Pt8Te (space group I4/mmm) | TM | density of states within about 0.4 eV of the Fermi level 0.938 states/eV per atom
ZrTiFe2 (space group P4/mmm), neutral Zr vacancy, 32-atom cell, from the pure elements | PET-OMat-S (machine-learned potential) | formation energy 2.79 eV
tetragonal SrPt₂GaAl(100) surface (space group I4̄m2, no. 119), d_slab = 10.5 Å | WC (remark: doubtful: it includes the strain energy of another functional's geometry) | surface energy 1.27 J/m2
trigonal Hf₆VSb₂ (space group P31m, no. 157), neutral Hf vacancy (Vac_Hf) (14-fold site), supercell size: 27 atoms, reference: pure elements | DFT-r2SCAN | formation energy 0.98 eV
tetragonal LuAlH₄F₂ (space group I4/mmm, no. 139) | DFT-r2SCAN | formation energy -1.48 eV/atom
tetragonal ordered Ba₂As₀.₅P₀.₅(101) surface (space group P4/mmm, no. 123), d_slab = 17.6 Å | MS-PBEl (remark: doubtful: it includes the strain energy of another functional's geometry) | surface energy 0.30 J/m2
monoclinic SrSb₂(110) surface (space group P2₁/m, no. 11), d_slab = 6.4 Å | DFT-r2SCAN | calculated smallest direct gap 0.323 eV
monoclinic Si₂CGe (space group Cm, no. 8) | DFT-r2SCAN | density of states within about 0.4 eV of the Fermi level 0.147 states/eV per atom